{"formula": "Pca2₁ Hf0.5Zr0.5O2 with an uncompensated oxygen-vacancy concentration of 1.56% of the O sublattice", "case": "(001) film at +2% biaxial strain, one quasi-random Hf16Zr16O63 cell, uniform polarization reversal with the polar and spacer layers swapping roles", "xc": "r²SCAN+rVV10", "remark": "this method missed its lab check; the path passes a structure below both polar states; real films switch at far lower fields", "intrinsic coercive field from the path's steepest slope (forward) [MV/cm]": 25.5, "intrinsic coercive field from the path's steepest slope (backward) [MV/cm]": 21.1}
{"formula": "fluorinated β-Ga2O3(010), θ(F) = 11.6 nm⁻²", "case": "reaction Ga* + 3 F* + 3 NH3(g) → Ga vacancy + Ga(NH2)3(g) + 3 HF(g) at a top Ga atom (originally bonded to 3 F and 2 O), 1.37 nm² cell", "xc": "r²SCAN+rVV10", "remark": "this method missed its lab check on which materials etch; the surface is metastable, as it has a lower form", "overall reaction energy per atom removed [eV]": 6.42}
{"formula": "a-In-Zn-O (cation ratio In:Zn = 2:1)", "case": "O atom (bonded to 4 In; 3.93 Å from the defect) at interstitial H (charge +1; as a hydroxyl; nearest metals Zn at 2.3 Å, Zn at 2.4 Å, In at 2.7 Å, Zn at 2.9 Å and In at 2.9 Å)", "xc": "HSE06 on r²SCAN geometries", "remark": "such values missed their lab check; a learned potential made the glass", "quadrupole coupling C_Q of ¹⁷O [MHz]": -2.63}
{"formula": "GaN", "sg": "P63mc, #186", "case": "Se on N's site at the threading edge (a-type) dislocation, Burgers vector 1/3⟨11-20⟩, line along [0001], glide plane (1-100), core structure: 8 ring, one defect per 10.4 Å of line", "xc": "DFT-r2SCAN", "remark": "not checked against measurements", "transition level above the bulk valence band (+1/0, at the core) [eV]": 1.47, "transition level above the bulk valence band (0/-1, at the core) [eV]": 1.58}
{"formula": "hydroxylated m-ZrO2(-111) at a bridging OH coverage of 4.5 nm⁻²", "case": "O atom (bonded to N, and to Zr of the surface) of intact adsorbed N2O, coverage 0.75 per nm²", "xc": "HSE06 ΔSCF on r²SCAN+rVV10 geometries", "remark": "its lab check passed, but had no case like this; less sure, as electrons probably drifted into a level that the hole pulls down", "core-level O 1s binding energy (from the vacuum level of the adsorbate-free surface, calibrated to one measured line) [eV]": 540.51, "core-level O 1s binding-energy shift (relative to the substrate's own line) [eV]": 5.88}
{"formula": "uncovered (110) face of tantalum", "case": "Cl atom (bonded to 3 Ta of the surface) of reacted TaCl5 (split into Cl3Ta (on Ta) and 2 × Cl (on Ta)), coverage 0.81 per nm²", "xc": "r²SCAN on r²SCAN+rVV10 geometries", "remark": "other products may be lower", "Bader charge of Cl (ground state) [e]": -0.71, "Bader charge of Cl (with the core hole, counting its charge) [e]": -0.16, "adsorbate's gain of Bader electrons with the core hole (which overstates the charge transfer)": 0.51}
{"formula": "TaAs", "sg": "I41md, #109", "case": "free-standing 1.17 nm thick (001) film, 8 atomic layers, unlike faces with the top one Ta-terminated, with 8.4 O atoms/nm² adsorbed in an ordered layer on the top face, 300 K, current along the less conductive in-plane <100> axis, by projection on atomic spheres", "xc": "DFT-r2SCAN", "share of the ballistic conductance (on the adsorbed O) [%]": 2.9, "share of the ballistic conductance (layer 1 from the top, Ta) [%]": 48.7, "share of the ballistic conductance (layer 2 from the top, As) [%]": 3.6, "share of the ballistic conductance (layer 3 from the top, Ta) [%]": 11.3, "share of the ballistic conductance (layer 4 from the top, As) [%]": 1.6, "share of the ballistic conductance (layer 5 from the top, Ta) [%]": 7.3}
{"formula": "reaction Al(EtCp)(CH3)2* → Al(CH3)2* + (EtCp)* on Al-terminated Ni2Al3(10-11)", "xc": "RPBE//rev-vdW-DF2", "remark": "an adsorbate's ring lies on the surface, and has nearly left its metal", "activation barrier from the adsorbed reactant [eV]": 0.36}
{"formula": "4H-SiC", "sg": "P63mc", "case": "Re on Si's site, 4H polytype, charge 0, spin 1/2, on the hexagonal site of Si, about Cs symmetry, nucleus: Re with 4 C at 2.00 to 2.01 Å, part of the defect and with the most spin", "xc": "PBEsol on HSE06 geometries", "remark": "transition-metal guests' couplings missed their lab check; a mean over unlike nuclei or directions; the orbital term is left out, and may be large", "axial ¹⁸⁷Re hyperfine coupling b (A∥ = a + 2b) [MHz]": 159}
{"formula": "SiH2I adsorbed on Si-terminated Mo3Si(110) precovered with 14.8 F per nm²", "case": "1.35 nm² cell", "xc": "rev-vdW-DF2", "remark": "the surface itself rearranges; the layer rearranges into a lower form than its reference; the layer has a lower arrangement that the search missed; may include a further rebuilding of the surface", "shortest bond from adsorbate Si to surface Si [Å]": 2.62, "shortest bond from adsorbate Si to surface Mo [Å]": 2.73, "shortest bond from adsorbate H to surface Mo [Å]": 1.87, "longest Si-H bond length within the adsorbate [Å]": 1.64, "Si-I bond length within the adsorbate [Å]": 2.45}
{"formula": "SiGe (F-43m) with V on 3.12% of the Si sites (7.3×10²⁰ cm⁻³)", "case": "ordered alloy, periodic array of neutral dopants, at the undoped r2SCAN lattice, no spin-orbit coupling", "xc": "DFT-r2SCAN", "remark": "not checked against measurements", "number of free holes per dopant": 1}
{"formula": "BAs (F-43m) with Zn on 6.25% of the B sites (2.3×10²¹ cm⁻³)", "case": "periodic array of neutral dopants, at the undoped r2SCAN lattice, no spin-orbit coupling", "xc": "LAK on r²SCAN geometries", "remark": "not checked against measurements; the mass is rough, as the band is strongly mixed", "band velocity relative to the undoped band's (corrected for the array's band folding, at the Fermi surface)": 0.96}
{"formula": "a-In–Ga–Zn–O with cation ratio In:Ga:Zn = 3:1:1", "case": "In atom (bonded to 6 O; 3.64 Å from the defect) at an O vacancy (charge +2; the missing O was bonded to 3 In and 1 Zn; nearest metals In at 2.5 Å, In at 2.6 Å, Zn at 2.7 Å, In at 2.9 Å and In at 3.4 Å)", "xc": "HSE06 on r²SCAN geometries", "remark": "such values missed their lab check, which had only other elements; a learned potential made the glass", "quadrupole coupling C_Q of ¹¹⁵In [MHz]": -281}
{"formula": "attack of aqueous HF on Si(SiH3)3–H (molecular model of Si) with Si–H bond rupture", "case": "no further explicit waters, etchant at 1 mol/L, direct path with no adduct", "xc": "LC-ωPBE-D3(BJ)/SMD//B3LYP-D4", "remark": "this method missed its lab check; the change with temperature is unreliable", "log10 of the Eyring rate per bond in s⁻¹ (80 °C, 1 mol/L of etchant)": -14.5}
{"formula": "fluorinated monoclinic HfO2(-111), with 18.3 F per nm²", "case": "surface Hf atom (bonded to 4 F and 4 O; 2.3 Å below the adsorbate-free surface's top heavy atom) beside intact adsorbed N2H4, coverage 0.76 per nm²", "xc": "r²SCAN ΔSCF on r²SCAN+rVV10 geometries", "remark": "its lab check passed, but had no case like this; the surface is metastable, as it has a lower form; its calibration, in a metal, may not carry over; a bond of the surface opens; less sure for a transition metal in a compound", "core-level Hf 4f7/2 binding energy (from the vacuum level of the adsorbate-free surface, calibrated to one measured line) [eV]": 24.75}
{"formula": "a-La2Si2O7", "case": "one He atom, at one cell's lowest site, centred 2.55 Å from the nearest atom of the undisturbed glass, closest contact He to O 2.59 Å", "xc": "r²SCAN+rVV10", "remark": "not checked against measurements; a learned potential made the glass", "solution energy (from the free gas, negative if bound) [eV]": 0.05, "zero-point correction to the solution energy [eV]": 0.04}
{"formula": "a-In–Ga–Zn–O with cation ratio In:Ga:Zn = 4:1:1", "case": "O atom (bonded to 3 In and 1 Zn at 2.06 to 2.29 Å), defect-free, quenched sample 7", "xc": "HSE06 on r²SCAN geometries", "remark": "such values missed their lab check; a learned potential made the glass; the sign means little, as η is near 1", "quadrupole coupling C_Q of ¹⁷O [MHz]": -2.80}
{"formula": "single Ga interstitial in densified amorphous SiO2", "case": "mean over cells' lowest sites", "xc": "DFT-r2SCAN", "remark": "not checked against measurements; the glass is a bond-switching model", "transition level above valence band (+3/+1) [eV]": 0.89, "transition level above valence band (+1/0) [eV]": 4.67}
{"formula": "gaseous acnac", "case": "name: the neutral radical of the 4-methylamino-3-penten-2-onato ligand", "xc": "binary-encounter-Bethe (BEB) theory on G0W0 levels//ωB97X-D3(BJ)", "remark": "not checked against measurements", "total electron-impact ionization cross section at 70 eV [Å²]": 18.9, "total electron-impact ionization cross section at 100 eV [Å²]": 18.6, "total electron-impact ionization cross section at 200 eV [Å²]": 15.0, "total electron-impact ionization cross section at 500 eV [Å²]": 8.91, "total electron-impact ionization cross section at 1000 eV [Å²]": 5.43}
{"formula": "amorphous InGaZnO4 with 6.9 OH per nm²", "case": "reaction OH* + MeOH → OMe* + H2O (surface group's replacement), 1.16 nm² cell", "xc": "HSE06-D3(BJ)//r²SCAN+rVV10", "remark": "one patch of a glass that a learned potential made", "lowest unoccupied level of the slab (after the step, with any gaseous product gone, relative to vacuum) [eV]": -3.63}
{"formula": "wz-CdSe (P6_3mc) with In substituting on 6.25% of the Cd sites, 1.1×10²¹ cm⁻³", "case": "periodic array of neutral dopants, at the undoped r2SCAN+rVV10 lattice, no spin-orbit coupling", "xc": "TASK on r²SCAN geometries", "remark": "the same calculation in HSE06 missed its lab check", "calculated change in the band gap (undoped host with as many electrons in jellium) [eV]": -0.087, "rise of the absorption edge (undoped host with as many electrons in jellium) [eV]": 1.340, "optical effective mass (undoped host with as many electrons in jellium) [m_e]": 0.468, "unscreened plasma energy (undoped host with as many electrons in jellium) [eV]": 1.80}
{"formula": "wurtzite AlN", "sg": "P63mc, #186", "case": "Al-site Hf neighboring Al-site Li, charge +1, spin 1, about Cs symmetry, nucleus: Al with 4 N at 1.87 to 1.91 Å, 1.91 Å from the atom with the most spin, mean of 2 alike", "xc": "PBEsol on HSE06 geometries", "quadrupole coupling eQVzz/h of ²⁷Al [MHz]": 5.34, "net spin on the atom (in its Voronoi cell) [electrons]": 0.003}
{"formula": "MoP", "sg": "P-6m2", "case": "free-standing 0.65 nm thick (11-20) film, 4 atomic layers, with 5.6 N atoms/nm² adsorbed in an ordered layer on the top face, 300 K, current along [0001]", "xc": "DFT-r2SCAN", "remark": "not checked against measurements; magnetic here, unlike the bulk, perhaps spuriously; functionals differ widely on its moments", "ballistic conductance per width (Fermi level shifted by -0.2 eV) [G₀/nm]": 3.58, "ballistic conductance per width (Fermi level shifted by -0.1 eV) [G₀/nm]": 3.15, "ballistic conductance per width (Fermi level shifted by +0.1 eV) [G₀/nm]": 2.84, "ballistic conductance per width (Fermi level shifted by +0.2 eV) [G₀/nm]": 3.04}
{"formula": "P substituting for Si at the coincidence interface of Si-terminated NiSi2(111) with Ti-terminated TiN(111)", "case": "substituting on the most compressed Si site, one solute atom per 0.88 nm², matched at 7:12 surface cells, rotated by 10.9°, TiN strained by -2.8% and -2.8%", "xc": "DFT-r2SCAN", "remark": "not checked against measurements; an idealized interface, with no sites tried inside the TiN", "segregation energy from a substitutional site in bulk NiSi2 (negative if bound) [eV]": 0.01}
{"formula": "HfZrO4", "sg": "Pc", "case": "N on O's site next to Sr on Hf's site, an ordered alloy, in its lowest form at each charge", "xc": "DFT-r2SCAN", "remark": "not checked against measurements", "relaxation volume (charge +2, Fermi level at the valence band top) [Å³]": 18.0, "relaxation volume (charge +2, Fermi level at the conduction band bottom) [Å³]": 22.1}
{"formula": "the aqueous oxidation of the Ge-H bond of GeH(SiH3)2-H (a cluster model of SiGe) by H2O2 with F⁻", "case": "3 further explicit waters, etchant at 1 mol/L, its parts already together, one-step oxidation", "xc": "ωB97M-V/SMD//B3LYP-D4", "remark": "this method missed its lab check; B3LYP-D4 and ωB97M-V disagree, so the saddle may be misplaced; probably too high, as this functional overestimates saddles with a long O-O bond; ωB97M-V's barriers for Ge and SiGe are far above those from measured etch rates", "Gibbs energy barrier at 25 °C (largest rise from the reactants or any minimum reached first) [kJ/mol]": 162.2, "log10 of the Eyring rate per bond in s⁻¹ (25 °C, 1 mol/L of preassociated etchant)": -15.6}
{"formula": "a-In–Ga–Zn–O with cation ratio In:Ga:Zn = 1:3:2", "case": "O atom (neighbours Ga at 1.82 Å (which has 4 O), Ga at 1.88 Å (4 O), Zn at 1.96 Å (3 O); 2.97 Å from the defect) at an O vacancy (charge 0; the missing O was bonded to 1 In and 2 Zn; nearest metals Zn at 1.8 Å, In at 1.8 Å, Zn at 1.8 Å, In at 3.4 Å and In at 3.4 Å), 1 eV broadening, energy scale calibrated to ZnO's measured peak", "xc": "r²SCAN with half a core hole", "remark": "such values missed their lab check; a learned potential made the glass", "onset of the O K-edge absorption (where the cross-section reaches 0.25 Mb) [eV]": 532.63, "centroid of the O K-edge absorption (over 528 to 548 eV) [eV]": 539.09, "peak energy of the O K-edge absorption (1st of 3 peaks) [eV]": 534.2, "peak energy of the O K-edge absorption (2nd of 3 peaks) [eV]": 537.1, "peak energy of the O K-edge absorption (3rd of 3 peaks) [eV]": 540.7}
{"formula": "β-phase Si3N4 (0001) surface functionalized with chlorine at 6.0 atoms/nm² and NH at 6.0 groups/nm²", "case": "etch step (*N)2(*NH)SiCl + HF(g) + H2O(g) → (*N)2SiClF + *NH2 + H2O(g) (HF breaking the Si-N back bond (to *NH), with H2O as the proton's relay), 1.50 nm² cell", "xc": "rev-vdW-DF2//r²SCAN+rVV10", "remark": "r2SCAN+rVV10 missed its lab check on barriers; a lower path may exist; the path runs on past a lower adduct", "activation barrier (from the adsorbed state) [eV]": 2.12, "transition-state energy (relative to the separated reactants) [eV]": 1.45, "reverse barrier (from an intermediate) [eV]": 1.18}
{"formula": "fluorinated wurtzite ZnO(10-10), with 11.9 F per nm²", "case": "B atom (in BCl2; bonded to 2 Cl, and to O of the surface) of reacted BCl3 (split into BCl2 (on O) and Cl (on Zn)), coverage 0.75 per nm²", "xc": "HSE06 ΔSCF on r²SCAN+rVV10 geometries", "remark": "its lab check passed, but had no case like this; the surface is metastable, as it has a lower form; other products may be lower", "core-level B 1s binding energy (from the vacuum level of the adsorbate-free surface, calibrated to one measured line) [eV]": 199.64}
{"formula": "F-covered α-cristobalite SiO2(101), 4.9 F per nm²", "case": "ligand transfer F* + Htfac → tfac* + HF (tfac = trifluoroacetylacetonate), which hands tfac to a top Si atom (originally bonded to 3 O and 1 F), 1.63 nm² cell", "xc": "ωB97M-V//r²SCAN+rVV10", "remark": "not checked against measurements; the product has a lower form", "reaction energy (from the separated reactants to the separated products) [eV]": 0.77, "desorption energy of the gaseous product [eV]": 0.18}
{"formula": "a-In-Ga-O (cation ratio In:Ga = 1:1)", "case": "O atom (bonded to 1 In and 2 Ga; 3.71 Å from the defect) at interstitial H (charge +1; as a hydroxyl; nearest metals Ga at 2.5 Å, In at 2.6 Å, In at 2.9 Å, Ga at 3.1 Å and Ga at 3.2 Å)", "xc": "LAK on r²SCAN geometries", "remark": "such values missed their lab check; a learned potential made the glass", "quadrupole coupling C_Q of ¹⁷O [MHz]": 5.01}
{"formula": "theta-Al2O3", "case": "Al-site Hf neighboring the O vacancy, in its lowest form at each charge", "xc": "DFT-r2SCAN", "remark": "not checked against measurements", "relaxation volume (charge 0) [Å³]": 6.5}